First-principles data

According to r²SCAN+rVV10, CsCdAlTe$_{3}$ in No. 20 has a net spin moment of 0.0 Bohr magnetons per atom.

At the r²SCAN+U+rVV10 level, CuGa$_{2}$(SeO$_{3}$)$_{4}$ in No. 14 shows a bulk modulus B$_{0}$ of 31 GPa.

According to r2SCAN, Rh$_{2}$InPb in No. 225 has a crystallographic density D$_{x}$ of 12.43 g/cm^3, a ΔE vs. competing phases of 156 meV/atom, an E$_{coh}$ per atom of 4.20 eV per atom and a density of states at the Fermi energy of 0.60 per eV per atom.

At the r2SCAN level, the (11-23) surface of Ta2Co3Al in P63/mmc shows a surface energy of 2.8 J/m2.

According to the study of adsorption in HSE06 (starting from r²SCAN's structures), the (110) Y$_{2}$Ge$_{2}$O$_{7}$ surface in No. 12 (slab: large) has a HSE06 adsorption energy of OH of 2.01 eV.

At the r2SCAN level, the (101) V$_{3}$O surface in No. 11 shows a surface energy of 2.1 J/m2.

According to r²SCAN+rVV10, BaSrSi$_{2}$N$_{4}$ in No. 57 has a net spin moment of 0.0 Bohr magnetons per atom.

At the r2SCAN level, Li$_{2}$Tl$_{2}$GeS$_{4}$ in No. 21 shows a calculated band gap of 2.6 eV.

At the HSE06 level, ZnAl2As2Te in Cc shows a calculated smallest direct band-gap energy E$_{g}$,dir of 2.44 eV.

According to r2SCAN, Sc2AgZn in Fm-3m has a net spin moment of 0.0 Bohr magnetons per atom.

At the RPBE level, the (001) Li$_{2}$MgO$_{2}$ surface in No. 137 (remark: relaxed again to a volume 8% larger than its try's) shows a H adsorption energy (RPBE) of 1.31 eV.

According to r2SCAN, BaY4Pt5 in Pnma has a net spin moment of 0.0 Bohr magnetons per atom.

At the PBEsol level, RbTi$_{5}$O$_{4}$Te$_{2}$ in No. 123 shows a crystallographic density D$_{x}$ of 5.20 g/cm^3, a ΔE vs. competing phases of 22 meV/atom and a density of states at the Fermi energy of 0.52 per eV per atom.

At the r2SCAN level, Zr$_{2}$CO in No. 166 shows a G of 121 GPa and an elastic modulus (E) of 303 GPa.

According to r2SCAN, the (112) NdVO$_{3}$ surface in No. 62 has a surface energy of 1.4 J/m2.

According to r2SCAN, CuIn$_{15}$O$_{24}$ in No. 148 has a bulk modulus B$_{0}$ of 168 GPa.

At the r²SCAN+rVV10 level, V$_{7}$S$_{13}$ in No. 2 shows a site magnetic moment (max.) of 1.79 Bohr magnetons, a saturation magnetic polarisation J$_{s}$ of 0.39 T and an E(lowest non-FM order) − E(FM) of 5 meV per magnetic atom.

At the r2SCAN level, Zr$_{5}$Ti$_{7}$O$_{24}$ in No. 7 shows a formation enthalpy of -3.5 eV per atom.

At the r2SCAN level, BaCa$_{3}$La$_{6}$Sc$_{4}$Mg$_{6}$Ge$_{10}$H$_{6}$ in No. 99 shows a crystallographic density D$_{x}$ of 4.64 g/cm^3, a ΔE vs. competing phases of 39 meV/atom, an E$_{coh}$ per atom of 3.83 eV per atom and a density of states at the Fermi energy of 0.13 per eV per atom.

According to r2SCAN, Ti$_{5}$Al$_{3}$Bi in No. 139 has a formation enthalpy of -0.4 eV per atom.

According to r²SCAN+rVV10, monoclinic Cu2GeS3 in Cc has a crystallographic density D$_{x}$ of 4.54 g/cm^3, a ΔE vs. competing phases of 8 meV/atom and an E$_{coh}$ per atom of 4.00 eV per atom. In the lab, Cu2GeS3 (Cc) shows a density of 4.36 g/cm³.

At the r2SCAN level, the (0001) surface of CoNi3 in P63/mmc (remark: on (0001), next to Co and Ni) shows a dissociative chemisorption energy of H$_{2}$S with fragments on neighbouring sites at the r²SCAN level of -1.73 eV.

According to r2SCAN, Gd$_{4}$NiGe$_{3}$O$_{13}$ in No. 173 has a volume per atom of 13 Å3/atom.

According to r2SCAN, Sc7Hf12TiMo4N24 in C2 has a formation enthalpy of -1.8 eV per atom.

At the HSE06 level, SrCa$_{3}$N$_{2}$F$_{2}$ in No. 59 shows a calculated band gap of 2.7 eV.

According to r²SCAN+rVV10, BiOS in No. 139 has a net spin moment of 0.0 Bohr magnetons per atom.

According to r2SCAN, GdHf$_{7}$HO$_{15}$ in No. 1 has a formation enthalpy of -3.6 eV per atom.

At the HSE06 level, La$_{2}$MgGeO$_{6}$ in No. 148 (remark: without LO-TO splitting) shows a top zone-centre optical mode of 732 cm-1.

At the r2SCAN level, CaMgTiO$_{4}$ in No. 62 shows a G of 50 GPa and an elastic modulus (E) of 128 GPa.

According to RPBE against the same mixture relaxed again, Sc4Ti15WN20 in P4/m (compare: mixture) has an E$_{RPBE}$(compound) − E$_{RPBE}$(competing-phase mixture) of 38 meV/atom.

At the r²SCAN+rVV10 level, the (001) Na$_{2}$SnGeP$_{2}$ surface in No. 6 (remark: may be polar) shows a surface energy of 0.6 J/m2.

At the an optimally tuned hybrid with spin-orbit coupling level, ScHBr$_{2}$ in No. 194 shows a calculated band gap of 4.7 eV.